DFT results

Compound, Space group, Case, Method, Remark, Quadrupole coupling eQVzz/h of ²⁷Al [MHz], Net spin on the atom (in its Voronoi cell) [electrons]
α-aluminum oxide, R-3c, "Al vacancy defect (Vac_Al), charge +2, spin 3/2, about C1 symmetry, nucleus: Al with 6 O at 1.82 to 1.99 Å, 1.94 Å from the atom with the most spin", r2SCAN on HSE06 geometries, "a lower, rearranged state exists; the state is in doubt", 3.20, -0.006